First-principles data

- orthorhombic intermetallic Ag7Al (space group Fmmm, no. 69): OFR2 formation energy -0.03 eV atom⁻¹
- tetragonal Sc5Sb4S (space group I4/mmm, no. 139): PBEsol C33 182.0 GPa, C44 27.65 GPa, Poisson's ratio (Voigt–Reuss–Hill average) 0.267, longitudinal wave speed c_L in a polycrystal 4.932 km/s, isotropic aggregate V_S 2.780 km/s, θ_D from elastic constants 323.6 K
- tetragonal InLiGeS4 (space group I-4, no. 82): GAM bulk modulus 27 GPa
- In2TeSe (space group P-6m2): rev-vdW-DF2 formation energy -0.37 eV atom⁻¹
- cadmium tin diphosphide chalcopyrite: r²SCAN volume per atom 25.5 A^3/atom
- monoclinic intermetallic NiAgCo3 (space group Cm, no. 8): PBEsol magnetic moment 1.13 Bohr magnetons per atom
- cubic MgBa2SeO6 (space group Fm-3m, no. 225): r²SCAN volume per atom 12.6 A^3/atom
- rhombohedral Ga4BP5 (space group R3m, no. 160), at 9 GPa: HSE06 volume per atom 17.2 A^3/atom
- tetragonal intermetallic Pt4Cu3Al (space group I4/mmm, no. 139), +1% biaxial strain in the (001) plane: r²SCAN density of states N(E) averaged over approximately E_F ± 0.2 eV 0.354 states/eV per atom, E_strain 0.803 meV/atom, avg. in-plane stress (+ = tension) 1.135 GPa
- 3R-indium(II) selenide, +2.4% biaxial strain in the (10-10) plane, other dimensions held: evGW0@r2SCAN calculated electronic band gap 1.41 eV; vs experiment: unstrained InSe (γ, R3m): band gap = 1.25 eV (single crystal, 298 K, PL peak energy, exfoliated multilayer flake about 20 nm thick, photoluminescence)
- tetragonal Cr2FeGaN (chromium iron gallium nitride) (space group P4/mmm, no. 123): MACE-MPA-0 (machine-learned potential) bulk modulus 159 GPa
- tetragonal CoPd7Si2 (cobalt palladium silicide) (space group I4/mmm, no. 139): MACE-MPA-0 (machine-learned potential) (remark: without LO-TO splitting) highest phonon wavenumber at q = 0 (without LO–TO splitting) 344 cm-1
- Ti3Mo5 (space group P4/mmm), +1.2% biaxial strain in the (110) plane: EAM (force field) E_strain 4.729 meV/atom, avg. in-plane stress (+ = tension) 3.807 GPa
- VSiC2 (space group R3m): r²SCAN density of states N(E) averaged over approximately E_F ± 0.2 eV 0.488 states/eV per atom, average v_F 2.654 10⁵ m/s
- orthorhombic intermetallic Ta2FeCo2 (space group Immm, no. 71): r²SCAN (remark: doubtful: it includes the strain energy of another functional's geometry) formation energy 0.00 eV atom⁻¹
- triclinic intermetallic Ni12AlAgCu2 (space group P-1, no. 2), +3% biaxial strain in the (010) plane: r²SCAN density of states N(E) averaged over approximately E_F ± 0.4 eV 0.975 states/eV per atom, spin polarization near the Fermi level -63.46 %, max. atomic spin moment m_s 0.709 μ_B, E_strain 14.40 meV/atom, avg. in-plane stress (+ = tension) 6.531 GPa